Computed values

We ran r2SCAN+rVV10 on cubic ScS(100) on a B1 HoAs(100) substrate and found that its work of separation is 0.763 J/m², its shortest distance across is 2.87 Å and its contact potential is -1.28 eV.

When cubic Ir(100) on a cubic MgS(100) substrate is calculated with r2SCAN+rVV10 (remark: this method failed a lab check: work of separation), the work of separation is 1.67 J/m².

When hexagonal MoSe2(0001) on a spinel ZnCr2O4(111) substrate is calculated with r2SCAN+rVV10, the work of separation is 0.301 J/m², the shortest distance across is 2.62 Å and the interface dipole is -0.386 eV.

We ran r2SCAN+rVV10 on cubic InP(110) on a cubic KMnF3(110) substrate, lattice match 2 and found that its work of separation is 0.788 J/m², its shortest distance across is 2.25 Å and its interface dipole is 0.946 eV.

When P4/mmm CoPt(101) on Pm-3m TmTl(111) is calculated with r2SCAN+rVV10, the work of separation is 3.37 J/m², the shortest distance across is 2.67 Å and the contact potential is 2.11 eV.

We ran r2SCAN+rVV10 on tetragonal Ta2Ni(110) on a tetragonal SnO2(101) substrate (remark: this method failed a lab check: work of separation) and found that its work of separation is 4.58 J/m².

We ran r2SCAN+rVV10 on cubic AcH2(110) on a cubic KZnF3(110) substrate (remark: this method failed a lab check: work of separation) and found that its work of separation is 0.908 J/m².

We ran r2SCAN+rVV10 on tetragonal BaWO4(001) on a tetragonal BaMoO4(001) substrate and found that its work of separation is 1.14 J/m², its shortest distance across is 2.73 Å and its interface dipole is 0.00148 eV.

We ran r2SCAN+rVV10 on hexagonal TaSi2(10-11) on a hexagonal AlN(10-10) substrate (remark: this method failed a lab check: work of separation) and found that its work of separation is 2.09 J/m².

When cubic In2O3(110) on a cubic Sc2O3(110) substrate is calculated with r2SCAN+rVV10, the work of separation is 3.09 J/m², the shortest distance across is 2.09 Å and the interface dipole is 0.845 eV.

When NaCl-type KH(100) on a cubic BaO(100) substrate is calculated with r2SCAN+rVV10, the work of separation is 0.634 J/m², the shortest distance across is 2.84 Å and the interface dipole is -0.102 eV.

When hexagonal MoTe2(0001) on a cubic CsF(100) substrate is calculated with r2SCAN+rVV10, the work of separation is 0.231 J/m², the shortest distance across is 3.98 Å and the interface dipole is 0.191 eV.

When cubic SrF2(111) on a tetragonal KAgO(110) substrate is calculated with r2SCAN+rVV10, the work of separation is 0.318 J/m², the shortest distance across is 2.55 Å and the interface dipole is 0.776 eV.

We ran r2SCAN+rVV10 on cubic KCl(100) on a cubic ZnTe(110) substrate, lattice match 2 and found that its work of separation is 0.167 J/m², its shortest distance across is 2.46 Å and its interface dipole is -1.16 eV.

When zinc-blende AgI(110) on a cubic CdTe(110) substrate is calculated with r2SCAN+rVV10, the work of separation is 0.553 J/m², the shortest distance across is 2.72 Å and the interface dipole is 0.391 eV.

We ran r2SCAN+rVV10 on cubic KBr(110) on a cubic InSb(110) substrate, lattice match 2 and found that its work of separation is 0.467 J/m², its shortest distance across is 2.92 Å and its interface dipole is -1.45 eV.

When trigonal MgBr2(0001) on a trigonal Sm2O2S(0001) substrate, lattice match 2 is calculated with r2SCAN+rVV10, the work of separation is 0.236 J/m², the shortest distance across is 3.10 Å and the interface dipole is -0.224 eV.

We ran r2SCAN+rVV10 on trirutile-type Bi2MgO6(100) on a rhombohedral Ga2O3(10-11) substrate and found that its work of separation is 1.31 J/m², its shortest distance across is 1.99 Å and its interface dipole is -0.624 eV.

We ran r2SCAN+rVV10 on P63/mmc Ru(10-11) on P-31m Ta2N(10-10), fit 3 and found that its work of separation is 4.87 J/m², its shortest distance across is 2.25 Å and its contact potential is 0.795 eV.

When cubic FeCo(110) on a γ-Mg2GeO4(110) substrate is calculated with r2SCAN+rVV10 (remark: this method failed a lab check: work of separation), the work of separation is 1.94 J/m².

When Ir(001) on YAlO3(100) (orthorhombic perovskite structure) is calculated with r2SCAN+rVV10 (remark: this method failed a lab check: a work of adhesion's change between two substrates), the work of separation is 1.66 J/m², the work of adhesion (at most twice the metal's surface energy) is 1.66 J/m² and the contact angle is 122 degrees.

When Mo(110) on Sn-terminated Zr2SnC(0001) is calculated with r2SCAN+rVV10, the work of separation is 3.58 J/m², the work of adhesion (at most twice the metal's surface energy) is 3.58 J/m², the contact angle is 86.4 degrees and the spacing is 2.34 Å.

When tetragonal SnF4(001) on a cubic PbTiO3(100) substrate is calculated with r2SCAN+rVV10, the work of separation is 0.572 J/m², the shortest distance across is 2.21 Å and the interface dipole is 0.899 eV.

We ran r2SCAN+rVV10 on body-centered cubic Nb(100) on an α-CaF2(111) substrate, lattice match 3 (remark: this method failed a lab check: work of separation) and found that its work of separation is 0.913 J/m².

We ran r2SCAN+rVV10 on B1 KF(100) on an orthorhombic ZnGeN2(010) substrate and found that its work of separation is 0.869 J/m², its shortest distance across is 1.97 Å and its interface dipole is -3.62 eV.

When rhombohedral RbHoS2(10-14) on a tetragonal AlInP2(100) [zincblende (110)] substrate is calculated with r2SCAN+rVV10, the work of separation is 0.788 J/m², the shortest distance across is 2.33 Å and the interface dipole is -1.82 eV.

When hexagonal BN(0001) on a B3 AlSb(111)A substrate, lattice match 3 is calculated with r2SCAN+rVV10, the work of separation is 0.335 J/m², the shortest distance across is 3.46 Å and the interface dipole is -0.477 eV.

We ran r2SCAN+rVV10 on cubic KCl(100) on a cubic Mg2Ge(110) substrate and found that its work of separation is 0.444 J/m², its shortest distance across is 2.61 Å and its interface dipole is -2.37 eV.

When rhombohedral ZnGeO3(0001) on an orthorhombic CsO(010) substrate is calculated with r2SCAN+rVV10, the work of separation is 0.984 J/m², the shortest distance across is 1.95 Å and the interface dipole is 1.51 eV.

When face-centered cubic Pt(111) on a cubic PdCu3(111) substrate, lattice match 2 is calculated with r2SCAN+rVV10, the work of separation is 3.85 J/m², the shortest distance across is 2.44 Å and the contact potential is 0.821 eV.

When cubic NaCl(100) on a cubic RuS2(100) substrate is calculated with r2SCAN+rVV10, the work of separation is 0.649 J/m², the shortest distance across is 2.67 Å and the interface dipole is -1.52 eV.

We ran r2SCAN+rVV10 on rhombohedral perovskite LaCuO3(10-14) on a trigonal Ta2C(01-11) substrate and found that its work of separation is 5.47 J/m², its shortest distance across is 1.87 Å and its contact potential is 1.27 eV.